Computed values

Task: estimate the DFT-PBEsol result for a Hf dopant on a Zr site (HfZr) in ZrIrGa5 (P4/mmm) (substituted fraction x = 1/4).
Answer: a 4.209 Å, cell parameter along the c axis 6.636 Å, average distance from the dopant site to its 14 nearest neighbors 2.957 Å and volume change per atom -0.167 %

Task: estimate the DFT-HSE06 result for barium magnesium fluoride (Cmcm).
Answer: a 4.171 Å, unit cell dimension b 14.55 Å, cell parameter along the c axis 5.758 Å, density 4.515 g/cc, average nearest-neighbour interatomic distance 2.083 Å and shortest interatomic distance 1.941 Å
Measurements on BaMgF4 (orthorhombic, Cmc21) find a density of 4.539 g/cm³ (293 K, X-ray density).

Q: What does DFT-HSE06 give for Li3ClI2 (Imm2)?
A: The a is 4.325 Å, the unit cell dimension b is 13.04 Å, the cell parameter along the c axis is 6.023 Å, the density is 3.033 g/cc, the average nearest-neighbour interatomic distance is 2.514 Å and the shortest interatomic distance is 2.374 Å.

Q: What does r2SCAN+D3(BJ) give for a Sc dopant on a Ga site (ScGa) in 2H-gallium(II) sulfide (substituted fraction x = 1/16)?
A: The a is 3.606 Å, the cell parameter along the c axis is 15.58 Å, the average distance from the dopant site to its 4 nearest neighbors is 2.477 Å and the volume change per atom is 1.888 %.

Task: estimate the DFT-r2SCAN result for BaIr2GaSn (P4/nmm).
Answer: a 4.478 Å, cell parameter along the c axis 10.84 Å, density 10.85 g/cc, average nearest-neighbour interatomic distance 2.772 Å and shortest interatomic distance 2.557 Å

Task: estimate the r2SCAN+D3(BJ) result for an In dopant on a Ti site (InTi) (3-fold site) in Ti2Mo2S7Te (P3m1) (substituted fraction x = 1/8).
Answer: a 3.274 Å, cell parameter along the c axis 25.15 Å, average distance from the dopant site to its 3 nearest neighbors 2.465 Å and volume change per atom 1.256 %

Q: What does DFT-r2SCAN give for Bi4As3 (R-3m)?
A: The a is 4.170 Å and the cell parameter along the c axis is 39.01 Å.

Q: What does DFT-r2SCAN give for La4BiAs2Te (P2/m)?
A: The a is 7.774 Å, the unit cell dimension b is 4.493 Å and the cell parameter along the c axis is 7.885 Å.

Task: estimate the DFT-r2SCAN result for a Lu dopant on a Ba site (Lu_Ba) (9-fold site) in Ba5V5O14 (P-3m1) (substituted fraction x = 1/5) (remark: doubtful).
Answer: a 5.721 Å, cell parameter along the c axis 12.01 Å, average distance from the dopant site to its 9 nearest neighbors 2.729 Å and volume change per atom -1.935 %

Task: estimate the DFT-r2SCAN result for a Pb dopant on an Al site (PbAl) (site 1 of 3) in WAl5 (P6322) (substituted fraction x = 1/40).
Answer: a 4.906 Å, cell parameter along the c axis 8.859 Å, average distance from the dopant site to its 12 nearest neighbors 2.886 Å and volume change per atom 1.841 %

Q: What does DFT-r2SCAN give for copper(III) fluoride (Im-3)?
A: The a is 7.291 Å.

Q: What does DFT-HSE06 give for a Sb dopant on a Zn site (SbZn) (site 2 of 3) in 6H-zinc sulphide (P63mc) (substituted fraction x = 1/18)?
A: The a is 3.867 Å, the cell parameter along the c axis is 19.06 Å, the average distance from the dopant site to its 4 nearest neighbors is 2.760 Å and the volume change per atom is 3.052 %.

Task: estimate the DFT-r2SCAN result for CoPt3Ni2Si6 (P4mm).
Answer: a 3.291 Å and cell parameter along the c axis 14.44 Å

Q: What does rVV10 give for a Sc dopant on a vanadium site (Sc_V) (next to 4 Se and 2 Te) in Mo2V2Se7Te (Cm) (substituted fraction x = 1/4)?
A: The a is 27.22 Å, the unit cell dimension b is 3.390 Å, the cell parameter along the c axis is 5.983 Å, the average distance from the dopant site to its 6 nearest neighbors is 2.716 Å and the volume change per atom is 2.424 %.

Q: What does DFT-PBEsol give for L21 TiMn2Ge?
A: The a is 5.796 Å, the density is 7.857 g/cc, the average nearest-neighbour interatomic distance is 2.510 Å and the shortest interatomic distance is 2.510 Å.

Task: estimate the DFT-r2SCAN result for a Cu dopant on a Zn site (CuZn) in a sheet of zinc indium selenide (substituted fraction x = 1/4).
Answer: a 4.036 Å, thickness excluding van der Waals radii 10.07 Å, average distance from the dopant site to its 3 nearest neighbors 2.373 Å and ΔA_atom/A_atom -1.065 %

Q: What does DFT-r2SCAN give for TiTa2Ru5Al2 (P4/mmm)?
A: The a is 3.091 Å and the cell parameter along the c axis is 15.24 Å.

Q: What does DFT-r2SCAN give for a substitutional As impurity (AsAl) in hexagonal close-packed aluminum (substituted fraction x = 1/36)?
A: The a is 2.828 Å, the cell parameter along the c axis is 4.632 Å, the average distance from the dopant site to its 12 nearest neighbors is 2.849 Å and the volume change per atom is 0.410 %.

Q: What does rev-vdW-DF2 give for ordered GaTe0.5Se0.5 (P63mc) (ε_biaxial = +0.8%, strain plane (0001))?
A: The a is 3.987 Å and the cell parameter along the c axis is 16.37 Å.

Q: What does DFT-r2SCAN give for an Ir dopant on a Nb site (IrNb) in trigonal lithium niobate (substituted fraction x = 1/8)?
A: The a is 5.124 Å, the cell parameter along the c axis is 13.81 Å, the average distance from the dopant site to its 6 nearest neighbors is 1.965 Å and the volume change per atom is -1.043 %.

Task: estimate the DFT-r2SCAN result for a Mo dopant on a vanadium site (Mo_V) in Bi4V2O11 (P-1) (substituted fraction x = 1/4).
Answer: a 5.648 Å, unit cell dimension b 5.634 Å, cell parameter along the c axis 8.290 Å, average distance from the dopant site to its 4 nearest neighbors 1.827 Å and volume change per atom 0.357 %

Q: What does DFT-r2SCAN give for an Au dopant on a Zn site (AuZn) in Ti2TaZn6 (P6/mmm) (substituted fraction x = 1/18)?
A: The a is 7.359 Å, the cell parameter along the c axis is 2.893 Å, the average distance from the dopant site to its 3 nearest neighbors is 2.518 Å and the volume change per atom is 0.905 %.

Task: estimate the DFT-r2SCAN result for a Lu dopant on a Zr site (LuZr) in monoclinic zirconium dioxide (with 6.25% lutetium).
Answer: a 5.191 Å, unit cell dimension b 5.224 Å, cell parameter along the c axis 5.339 Å, average distance from the dopant site to its 7 nearest neighbors 2.240 Å and volume change per atom 0.766 %

Q: What does DFT-PBEsol give for Pd9NiIn2 (P4/mmm)?
A: The a is 3.936 Å and the cell parameter along the c axis is 11.58 Å.